Relaxed structures from a DFT study of interstitial Ar at the Lomer edge dislocation in Si (Fd-3m)

They can include metastable forms and reference structures, such as a clean host or a free molecule. Learned potentials proposed many of the starting structures, and made any amorphous part.

The defect in the dipole's cell (ArSi560), relaxed in r2SCAN:
561
Lattice="19.118 -19.3038 -1.9265 19.1181 19.3038 1.9234 0 0 15.3992" pbc="T T T"
Si 27.431 -6.247 -0.108
Si 29.372 -4.825 -0.137
Si 19.174 -17.258 -0.002
Si 21.197 -15.879 -0.002
Si 17.364 -15.85 -0.002
Si 23.469 -11.755 -0.003
Si 15.898 -11.681 0
Si 19.636 -11.741 -0.002
Si 12.129 -11.553 0
Si 25.457 -10.408 -0.007
Si 10.203 -10.28 0
Si 14.057 -10.292 0
Si 17.793 -10.318 0
Si 21.566 -10.348 -0.001
Si 8.291 -6.465 0
Si 12.143 -6.465 0
Si 15.868 -6.299 0.003
Si 19.609 -6.16 0.016
Si 23.521 -6.128 0.042
Si 31.364 -6.147 -0.039
Si 10.217 -5.237 0
Si 6.505 -5.019 -0.001
Si 13.932 -5.019 0.001
Si 17.631 -4.806 0.004
Si 21.5 -4.767 0.022
Si 25.534 -4.8 0.005
Si 33.37 -4.775 -0.014
Si 9.011 -1.248 0
Si 11.392 -1.25 0
Si 5.408 -0.768 0
Si 14.979 -0.767 0
Si 1.526 -0.712 -0.001
Si 18.833 -0.696 -0.001
Si 35.875 -0.674 -0.002
Si 31.904 -0.59 0.032
Si 18.828 -18.602 1.923
Si 17.569 -14.492 1.922
Si 21.384 -14.51 1.922
Si 23.389 -13.156 1.922
Si 19.527 -13.111 1.922
Si 15.813 -13.003 1.919
Si 10.21 -9 1.924
Si 14.069 -9.005 1.923
Si 17.809 -8.975 1.923
Si 21.582 -8.953 1.922
Si 25.475 -8.982 1.922
Si 8.275 -7.739 1.925
Si 12.146 -7.741 1.924
Si 15.917 -7.619 1.923
Si 19.664 -7.554 1.923
Si 23.52 -7.583 1.922
Si 27.421 -7.57 1.922
Si 10.219 -3.991 1.924
Si 29.18 -3.761 1.921
Si 6.597 -3.72 1.924
Si 13.843 -3.714 1.924
Si 26.463 -3.68 1.921
Si 17.464 -3.438 1.923
Si 33.524 -3.396 1.921
Si 21.406 -3.339 1.923
Si 8.523 -2.483 1.924
Si 11.91 -2.477 1.924
Si 4.996 -2.1 1.925
Si 15.446 -2.093 1.923
Si 31.591 -2.059 1.921
Si 19.286 -2.022 1.924
Si 35.587 -2.037 1.922
Si 23.087 -1.654 1.923
Si 25.562 -1.546 1.923
Ar 28.8 -0.904 1.923
Si 7.934 1.884 1.924
Si 12.446 1.886 1.924
Si 3.924 2.012 1.924
Si 16.438 2.026 1.923
Si 20.258 2.111 1.923
Si 34.487 2.087 1.922
Si 24.013 2.195 1.923
Si 30.929 2.435 1.923
Si 27.558 2.532 1.923
Si 10.191 3.092 1.923
Si 6.034 3.327 1.923
Si 14.337 3.335 1.923
Si 18.255 3.47 1.923
Si 22.051 3.537 1.923
Si 32.867 3.688 1.923
Si 25.646 3.78 1.923
Si 29.285 4.001 1.923
Si 8.264 7.447 1.92
Si 12.144 7.447 1.92
Si 16.04 7.564 1.921
Si 19.867 7.591 1.923
Si 23.606 7.653 1.923
Si 27.384 7.767 1.923
Si 10.211 8.875 1.915
Si 14.064 8.91 1.918
Si 17.947 8.969 1.922
Si 21.717 9.007 1.923
Si 25.459 9.028 1.923
Si 23.692 13.002 1.923
Si 16.136 13.115 1.916
Si 19.987 13.113 1.922
Si 18.122 14.494 1.921
Si 21.938 14.492 1.923
Si 19.179 -17.258 3.847
Si 17.369 -15.851 3.845
Si 21.201 -15.879 3.847
Si 23.47 -11.755 3.848
Si 15.898 -11.684 3.844
Si 19.636 -11.741 3.847
Si 12.132 -11.552 3.849
Si 10.205 -10.279 3.849
Si 14.059 -10.291 3.848
Si 17.793 -10.319 3.845
Si 21.567 -10.348 3.846
Si 8.292 -6.463 3.848
Si 12.145 -6.464 3.847
Si 15.868 -6.3 3.845
Si 19.609 -6.16 3.83
Si 23.522 -6.128 3.802
Si 10.218 -5.236 3.848
Si 6.505 -5.018 3.849
Si 13.932 -5.018 3.847
Si 17.631 -4.807 3.842
Si 21.5 -4.767 3.824
Si 25.534 -4.8 3.839
Si 9.011 -1.248 3.848
Si 11.392 -1.249 3.849
Si 5.408 -0.768 3.85
Si 14.978 -0.767 3.847
Si 1.527 -0.712 3.849
Si 18.832 -0.694 3.849
Si 35.876 -0.674 3.845
Si 31.904 -0.59 3.812
Si 7.545 0.535 3.849
Si 12.845 0.539 3.848
Si 3.594 0.66 3.849
Si 16.773 0.674 3.848
Si 34.052 0.747 3.839
Si 10.194 4.549 3.849
Si 6.164 4.722 3.849
Si 32.997 5.01 3.838
Si 29.3 5.247 3.848
Si 8.232 6.007 3.849
Si 12.159 6.008 3.849
Si 27.387 6.494 3.849
Si 31.227 6.475 3.848
Si 10.228 10.307 3.849
Si 14.081 10.332 3.849
Si 21.726 10.338 3.849
Si 25.465 10.309 3.849
Si 17.96 10.352 3.85
Si 16.044 11.725 3.849
Si 23.62 11.693 3.848
Si 12.16 11.759 3.849
Si 19.881 11.752 3.849
Si 22.129 15.846 3.848
Si 18.31 15.861 3.848
Si 20.316 17.247 3.848
Si 25.457 -10.408 3.852
Si 31.363 -6.146 3.883
Si 33.368 -4.772 3.858
Si 22.592 -0.51 3.912
Si 26.311 -0.393 3.906
Si 20.565 0.802 3.879
Si 30.409 1.205 3.86
Si 27.969 1.276 3.856
Si 14.219 4.728 3.85
Si 18.095 4.829 3.854
Si 21.892 4.875 3.858
Si 25.586 5.069 3.855
Si 16.099 6.171 3.851
Si 19.947 6.235 3.852
Si 23.66 6.351 3.853
Si 27.431 -6.246 3.952
Si 29.372 -4.824 3.98
Si 24.34 0.976 3.952
Si 23.524 -7.547 5.749
Si 25.179 -3.355 5.73
Si 29.3 -3.132 5.736
Si 23.054 -1.987 5.741
Si 26.994 -1.851 5.726
Si 18.831 -18.601 5.772
Si 17.571 -14.492 5.771
Si 21.384 -14.51 5.772
Si 23.389 -13.156 5.773
Si 19.528 -13.111 5.771
Si 15.819 -12.998 5.77
Si 10.213 -8.996 5.771
Si 14.07 -9.005 5.772
Si 17.812 -8.971 5.764
Si 25.451 -8.994 5.792
Si 21.59 -8.936 5.757
Si 8.278 -7.735 5.773
Si 12.149 -7.738 5.771
Si 15.918 -7.617 5.769
Si 19.665 -7.543 5.758
Si 10.205 -3.993 5.773
Si 6.589 -3.718 5.774
Si 13.82 -3.721 5.773
Si 17.408 -3.457 5.77
Si 21.238 -3.426 5.764
Si 33.456 -3.355 5.771
Si 8.515 -2.48 5.773
Si 11.894 -2.481 5.774
Si 4.987 -2.1 5.774
Si 15.416 -2.098 5.771
Si 19.212 -2.045 5.767
Si 35.556 -2.027 5.771
Si 31.553 -1.915 5.757
Si 7.935 1.883 5.774
Si 12.449 1.885 5.775
Si 3.926 2.012 5.774
Si 16.443 2.024 5.777
Si 20.259 2.115 5.807
Si 34.493 2.087 5.763
Si 27.561 2.508 5.79
Si 30.966 2.459 5.759
Si 10.192 3.091 5.775
Si 6.036 3.327 5.774
Si 14.34 3.334 5.776
Si 18.256 3.472 5.788
Si 22.038 3.558 5.81
Si 32.894 3.708 5.764
Si 25.669 3.796 5.798
Si 29.285 3.989 5.766
Si 8.264 7.447 5.778
Si 12.144 7.447 5.778
Si 16.041 7.565 5.779
Si 19.869 7.592 5.779
Si 23.607 7.656 5.779
Si 27.386 7.768 5.774
Si 10.211 8.875 5.783
Si 14.064 8.91 5.781
Si 17.947 8.97 5.778
Si 21.717 9.009 5.776
Si 25.461 9.029 5.775
Si 23.693 13.004 5.772
Si 16.134 13.118 5.78
Si 19.986 13.116 5.774
Si 18.121 14.496 5.775
Si 21.937 14.493 5.773
Si 27.41 -7.626 5.851
Si 24.01 2.246 5.864
Si 19.182 -17.259 7.697
Si 21.2 -15.881 7.696
Si 17.377 -15.846 7.699
Si 23.46 -11.761 7.704
Si 15.9 -11.681 7.695
Si 19.637 -11.736 7.692
Si 12.132 -11.556 7.698
Si 25.441 -10.414 7.712
Si 10.214 -10.27 7.699
Si 14.059 -10.293 7.697
Si 17.794 -10.314 7.692
Si 21.566 -10.339 7.688
Si 8.283 -6.464 7.699
Si 12.13 -6.468 7.698
Si 15.843 -6.308 7.697
Si 19.551 -6.19 7.694
Si 23.413 -6.17 7.693
Si 27.352 -6.067 7.694
Si 31.271 -6.05 7.693
Si 10.207 -5.237 7.699
Si 6.498 -5.017 7.699
Si 13.915 -5.021 7.698
Si 17.596 -4.813 7.696
Si 21.416 -4.799 7.692
Si 25.297 -4.742 7.681
Si 33.328 -4.747 7.697
Si 29.298 -4.582 7.686
Si 9.011 -1.248 7.698
Si 11.393 -1.25 7.699
Si 5.407 -0.769 7.699
Si 14.988 -0.769 7.697
Si 1.528 -0.712 7.699
Si 18.859 -0.706 7.696
Si 22.728 -0.653 7.69
Si 35.883 -0.672 7.695
Si 31.931 -0.558 7.689
Si 26.645 -0.525 7.686
Si 7.544 0.534 7.699
Si 12.851 0.536 7.698
Si 3.595 0.66 7.699
Si 16.793 0.667 7.697
Si 20.656 0.729 7.696
Si 24.508 0.809 7.7
Si 34.072 0.759 7.693
Si 30.481 1.242 7.697
Si 28.098 1.263 7.697
Si 10.195 4.548 7.702
Si 6.163 4.721 7.7
Si 14.221 4.726 7.703
Si 18.096 4.83 7.712
Si 21.891 4.886 7.729
Si 33.006 5.015 7.691
Si 25.601 5.082 7.718
Si 29.306 5.241 7.693
Si 8.231 6.005 7.703
Si 12.159 6.007 7.705
Si 16.099 6.172 7.708
Si 19.944 6.242 7.714
Si 23.666 6.353 7.708
Si 27.401 6.503 7.705
Si 31.23 6.472 7.694
Si 10.238 10.293 7.73
Si 14.085 10.327 7.718
Si 21.726 10.344 7.698
Si 25.467 10.314 7.697
Si 17.958 10.358 7.702
Si 12.168 11.749 7.734
Si 16.042 11.726 7.706
Si 23.621 11.696 7.698
Si 19.879 11.756 7.7
Si 22.117 15.848 7.698
Si 18.285 15.869 7.698
Si 20.302 17.249 7.698
Si 18.832 -18.601 9.624
Si 17.574 -14.487 9.624
Si 21.378 -14.514 9.623
Si 23.379 -13.165 9.622
Si 19.531 -13.103 9.623
Si 15.823 -12.993 9.627
Si 10.208 -8.997 9.627
Si 14.062 -9.009 9.623
Si 17.795 -8.983 9.624
Si 21.562 -8.958 9.622
Si 25.449 -8.959 9.622
Si 29.315 -8.954 9.622
Si 8.273 -7.736 9.625
Si 12.142 -7.739 9.625
Si 15.907 -7.621 9.623
Si 19.641 -7.559 9.623
Si 23.481 -7.575 9.622
Si 27.375 -7.505 9.622
Si 10.204 -3.993 9.624
Si 6.588 -3.717 9.624
Si 13.818 -3.721 9.623
Si 17.406 -3.458 9.622
Si 21.234 -3.43 9.622
Si 25.172 -3.345 9.621
Si 33.448 -3.348 9.622
Si 29.299 -3.121 9.622
Si 8.514 -2.479 9.624
Si 11.893 -2.481 9.624
Si 4.986 -2.1 9.624
Si 15.416 -2.1 9.623
Si 19.213 -2.049 9.623
Si 23.069 -2.006 9.622
Si 35.553 -2.024 9.622
Si 27.047 -1.88 9.622
Si 31.55 -1.904 9.622
Si 7.935 1.881 9.624
Si 12.455 1.881 9.623
Si 3.926 2.011 9.624
Si 16.458 2.016 9.622
Si 20.308 2.067 9.622
Si 24.09 2.134 9.623
Si 34.503 2.092 9.622
Si 27.606 2.497 9.622
Si 30.987 2.474 9.623
Si 10.194 3.086 9.623
Si 6.036 3.324 9.623
Si 14.351 3.325 9.622
Si 18.289 3.443 9.622
Si 22.099 3.495 9.623
Si 32.911 3.72 9.623
Si 25.691 3.754 9.623
Si 29.306 3.999 9.623
Si 8.259 7.449 9.63
Si 12.145 7.441 9.638
Si 16.038 7.568 9.632
Si 19.859 7.61 9.625
Si 23.609 7.669 9.623
Si 27.398 7.782 9.623
Si 10.213 8.868 9.646
Si 14.061 8.909 9.639
Si 17.939 8.98 9.628
Si 21.715 9.017 9.624
Si 25.466 9.035 9.623
Si 23.685 13.007 9.623
Si 16.105 13.136 9.625
Si 19.972 13.121 9.624
Si 18.104 14.501 9.623
Si 21.927 14.495 9.623
Si 19.177 -17.259 11.55
Si 21.197 -15.881 11.549
Si 17.37 -15.848 11.549
Si 23.459 -11.761 11.54
Si 25.441 -10.414 11.532
Si 15.843 -6.308 11.549
Si 10.207 -5.237 11.55
Si 6.498 -5.017 11.549
Si 13.915 -5.02 11.55
Si 17.596 -4.814 11.549
Si 33.328 -4.748 11.547
Si 9.011 -1.248 11.549
Si 11.393 -1.25 11.549
Si 5.407 -0.769 11.549
Si 14.989 -0.769 11.548
Si 1.528 -0.713 11.549
Si 18.86 -0.706 11.549
Si 35.883 -0.672 11.548
Si 7.544 0.534 11.549
Si 12.852 0.536 11.549
Si 3.594 0.659 11.549
Si 16.793 0.667 11.548
Si 20.656 0.728 11.548
Si 24.508 0.809 11.545
Si 30.48 1.242 11.549
Si 28.098 1.263 11.547
Si 10.195 4.542 11.548
Si 6.16 4.718 11.548
Si 14.228 4.716 11.547
Si 18.103 4.824 11.535
Si 21.894 4.885 11.518
Si 25.603 5.082 11.527
Si 8.229 6 11.548
Si 12.168 5.989 11.547
Si 16.107 6.16 11.542
Si 19.948 6.239 11.533
Si 23.668 6.352 11.538
Si 27.403 6.503 11.541
Si 31.232 6.474 11.55
Si 21.72 10.346 11.548
Si 25.463 10.314 11.549
Si 14.054 10.362 11.549
Si 16.027 11.738 11.55
Si 23.616 11.697 11.548
Si 12.123 11.809 11.548
Si 19.872 11.758 11.548
Si 22.114 15.848 11.548
Si 18.281 15.87 11.548
Si 20.3 17.249 11.548
Si 15.899 -11.681 11.556
Si 19.636 -11.735 11.554
Si 12.132 -11.551 11.55
Si 10.205 -10.279 11.55
Si 14.059 -10.289 11.551
Si 17.793 -10.314 11.556
Si 21.566 -10.339 11.556
Si 8.283 -6.464 11.55
Si 12.131 -6.466 11.55
Si 19.552 -6.189 11.55
Si 23.413 -6.17 11.551
Si 27.352 -6.067 11.55
Si 31.271 -6.051 11.551
Si 21.416 -4.799 11.552
Si 25.297 -4.742 11.562
Si 29.298 -4.582 11.557
Si 22.728 -0.654 11.555
Si 31.931 -0.558 11.555
Si 26.645 -0.526 11.559
Si 34.072 0.759 11.55
Si 33.009 5.018 11.553
Si 29.308 5.242 11.552
Si 17.947 10.365 11.55
Si 27.41 -7.627 13.392
Si 20.261 2.112 13.439
Si 24.011 2.246 13.381
Si 22.04 3.556 13.436
Si 25.67 3.795 13.447
Si 10.214 8.868 13.45
Si 18.826 -18.602 13.473
Si 17.568 -14.492 13.474
Si 21.382 -14.51 13.472
Si 23.388 -13.156 13.47
Si 19.526 -13.111 13.474
Si 15.813 -13.003 13.479
Si 10.21 -9 13.475
Si 14.069 -9.004 13.476
Si 17.813 -8.969 13.482
Si 25.452 -8.994 13.452
Si 21.59 -8.936 13.487
Si 8.275 -7.738 13.475
Si 12.146 -7.74 13.475
Si 15.917 -7.616 13.478
Si 19.666 -7.542 13.487
Si 23.524 -7.547 13.494
Si 10.205 -3.993 13.475
Si 6.589 -3.718 13.475
Si 13.82 -3.72 13.474
Si 17.408 -3.457 13.475
Si 21.239 -3.426 13.48
Si 25.179 -3.355 13.513
Si 33.456 -3.356 13.474
Si 29.3 -3.133 13.507
Si 8.515 -2.48 13.474
Si 11.894 -2.48 13.475
Si 4.987 -2.1 13.475
Si 15.416 -2.098 13.475
Si 19.212 -2.045 13.478
Si 23.054 -1.987 13.503
Si 35.556 -2.027 13.472
Si 26.994 -1.852 13.519
Si 31.554 -1.916 13.487
Si 7.934 1.881 13.474
Si 12.45 1.882 13.473
Si 3.924 2.011 13.474
Si 16.446 2.02 13.471
Si 34.494 2.088 13.479
Si 27.562 2.508 13.454
Si 30.967 2.46 13.485
Si 10.192 3.086 13.473
Si 6.034 3.324 13.473
Si 14.344 3.327 13.473
Si 18.259 3.467 13.46
Si 32.895 3.71 13.48
Si 29.286 3.989 13.479
Si 8.259 7.449 13.467
Si 12.146 7.441 13.458
Si 16.043 7.561 13.462
Si 19.87 7.59 13.466
Si 23.608 7.656 13.466
Si 27.387 7.768 13.472
Si 14.065 8.905 13.456
Si 17.948 8.968 13.467
Si 21.717 9.009 13.469
Si 25.461 9.029 13.471
Si 23.685 13.006 13.473
Si 16.105 13.136 13.473
Si 19.973 13.12 13.474
Si 18.104 14.501 13.473
Si 21.927 14.494 13.473
Si 22.593 -0.511 15.333
Si 26.312 -0.394 15.339
Si 24.341 0.975 15.294
Si 7.544 0.534 15.399
Si 12.845 0.538 15.399
Si 3.594 0.66 15.399
Si 16.775 0.672 15.399
Si 34.052 0.747 15.404
Si 20.567 0.8 15.367
Si 30.41 1.206 15.385
Si 27.97 1.275 15.389
Si 10.194 4.548 15.395
Si 6.162 4.721 15.397
Si 14.219 4.727 15.395
Si 18.095 4.829 15.391
Si 21.892 4.874 15.388
Si 32.996 5.01 15.406
Si 25.586 5.069 15.39
Si 29.3 5.247 15.397
Si 8.23 6.005 15.394
Si 12.158 6.007 15.392
Si 16.099 6.171 15.393
Si 19.947 6.234 15.393
Si 23.66 6.35 15.392
Si 27.387 6.494 15.397
Si 31.226 6.475 15.397
Si 10.239 10.292 15.366
Si 14.087 10.323 15.378
Si 21.727 10.338 15.396
Si 25.465 10.309 15.397
Si 17.962 10.351 15.392
Si 12.17 11.747 15.362
Si 16.045 11.722 15.389
Si 23.62 11.693 15.396
Si 19.881 11.751 15.395
Si 22.117 15.848 15.398
Si 18.285 15.868 15.399
Si 20.302 17.249 15.398
